Calculated properties

LiYCoF₆ in #102
functional: r²SCAN+U
average QTAIM charge of Li: 0.93 e
average QTAIM charge of Y: 2.40 e
average QTAIM charge of Co: 1.55 e
average QTAIM charge of F: -0.81 e

Sr2RhSb2 in C2/m
functional: r²SCAN+rVV10
average QTAIM charge of Sr: 1.36 e
average QTAIM charge of Rh: -0.93 e
average QTAIM charge of Sb: -0.90 e